Task: estimate the r2SCAN result for rhombohedral NaAlPb₂O₆ (sodium aluminum lead oxide) (R3).
Answer: ΔEf -1.68 eV per atom

Q: What does HSE06 give for hexagonal intermetallic Sr₂AgGa₃ (P6̄m2) (remark: doubtful: it includes the strain energy of another functional's geometry)?
A: The ΔEf is -0.40 eV per atom.

Q: What does optB88-vdW give for cubic intermetallic HfCu₃ (Pm3̄m)?
A: The ΔEf is 0.09 eV per atom.

Q: What does HSE06 give for rhombohedral intermetallic Mg₂NiZn₃ (R3̄m)?
A: The ΔEf is -0.23 eV per atom.

Task: estimate the PBEsol+D3(BJ) result for orthorhombic MgHg₂ZnTe₄ (magnesium mercury zinc telluride) (Pmm2) (remark: doubtful: it includes the strain energy of another functional's geometry).
Answer: ΔEf -0.28 eV per atom

Q: What does r2SCAN give for monoclinic zinc molybdate (ZnMoO₄) (C2/c)?
A: The ΔEf is -1.92 eV per atom.
Experimentally, ZnMoO4 (P-1) has a formation enthalpy of -1139.7 kJ/mol.

Q: What does PBEsol give for rhombohedral LaLuS₂ (lanthanum lutetium sulfide) (R3m)?
A: The ΔEf is -2.06 eV per atom.

Q: What does rVV10 give for rhombohedral AgCaSeI (R3̄m)?
A: The ΔEf is -1.26 eV per atom.